## Mn2GeC (P63/mmc)
DFT-r2SCAN results
bulk modulus K: 167 GPa

## Ba4LaTi5H6O9 (No. 160)
DFT-r2SCAN results
bulk modulus K: 105 GPa

## Ti3CoB (No. 221)
DFT-r2SCAN results
bulk modulus K: 130 GPa

## Hf2TeSe (No. 187)
DFT-r2SCAN results
bulk modulus K: 121 GPa